{"compound": "hexagonal HfRh6Ge3P", "space_group": "P-6m2", "system": "As(Ge) center, on 1 of 9 sublattice sites", "method": "PET-MAD-S 1.6 (machine-learned potential)", "energy of substitution [eV]": 0.04}
{"compound": "cubic La2Hf3O9", "space_group": "I23", "system": "neutral V(Hf) center, simulation box of 28 atoms", "method": "r2SCAN+rVV10", "calculated largest energy gap near the Fermi level [eV]": 2.083, "calculated E_LUMO − E_HOMO [eV]": 0.163}